Simulation summary

Task: estimate the r2SCAN meta-GGA result for L12 In3Sc.
Answer: α²F-weighted log-average phonon energy from r2SCAN 12.5 meV, λL (clean limit, r2SCAN) 39 nm, r2SCAN superconducting coherence length in the clean limit 574 nm, superconducting gap variation over the Fermi surface (r2SCAN) 17 % and twice the first moment of the Eliashberg function α²F(ω) in r2SCAN 127 meV²

Task: estimate the r2SCAN meta-GGA result for N3ScZr2 (space group Immm).
Answer: α²F-weighted log-average phonon energy from r2SCAN 36.9 meV, λL (clean limit, r2SCAN) 35 nm, r2SCAN superconducting coherence length in the clean limit 241 nm, superconducting gap variation over the Fermi surface (r2SCAN) 54 % and twice the first moment of the Eliashberg function α²F(ω) in r2SCAN 1035 meV²

Q: What does r2SCAN meta-GGA give for La3SnN (space group Pm-3m)?
A: The α²F-weighted log-average phonon energy from r2SCAN is 11.4 meV, the λL (clean limit, r2SCAN) is 60 nm, the r2SCAN superconducting coherence length in the clean limit is 245 nm, the superconducting gap variation over the Fermi surface (r2SCAN) is 38 % and the twice the first moment of the Eliashberg function α²F(ω) in r2SCAN is 171 meV².

Task: estimate the r2SCAN meta-GGA result for CaZn2 (space group Imma).
Answer: α²F-weighted log-average phonon energy from r2SCAN 12.4 meV, λL (clean limit, r2SCAN) 50 nm, r2SCAN superconducting coherence length in the clean limit 4624 nm and twice the first moment of the Eliashberg function α²F(ω) in r2SCAN 82 meV²

Q: What does r2SCAN meta-GGA give for Rh4Si2Zn (space group C2/m)?
A: The α²F-weighted log-average phonon energy from r2SCAN is 14.9 meV and the twice the first moment of the Eliashberg function α²F(ω) in r2SCAN is 98 meV².

Q: What does r2SCAN meta-GGA give for RhPd3Bi8 (space group P2/m)?
A: The α²F-weighted log-average phonon energy from r2SCAN is 7.8 meV, the λL (clean limit, r2SCAN) is 51 nm, the r2SCAN superconducting coherence length in the clean limit is 3114 nm and the twice the first moment of the Eliashberg function α²F(ω) in r2SCAN is 47 meV².

Q: What does r2SCAN meta-GGA give for As2TeY3 (space group C2/m)?
A: The α²F-weighted log-average phonon energy from r2SCAN is 16.8 meV and the twice the first moment of the Eliashberg function α²F(ω) in r2SCAN is 78 meV².

Task: estimate the r2SCAN meta-GGA result for Mo2C (dimolybdenum carbide) (space group P-31m).
Answer: α²F-weighted log-average phonon energy from r2SCAN 21.5 meV, λL (clean limit, r2SCAN) 60 nm, r2SCAN superconducting coherence length in the clean limit 17 nm, superconducting gap variation over the Fermi surface (r2SCAN) 30 % and twice the first moment of the Eliashberg function α²F(ω) in r2SCAN 1064 meV²